Calculated properties

MoOCl2F2 + HF → MoOClF3 + HCl (gas-phase protonolysis) was studied in CCSD(T)//ωB97X-D3(BJ) (remark: the same calculation in ωB97M-V missed its lab check on transition metals' reaction enthalpies), where its enthalpy change from reactants to products at 298 K equals -10.8 kJ mol⁻¹.

Within r²SCAN, interstitial O near the interface of nitrided SiO2 on Si(110) (9.4 Å into the Si from interface 2, bonded to 2 Si at charge 0, Fermi level at the VBM of Si, against O2 molecules) (remark: one site in one model; not checked against measurements) is found to have a formation energy for a defect charge of 0 of -2.90 eV.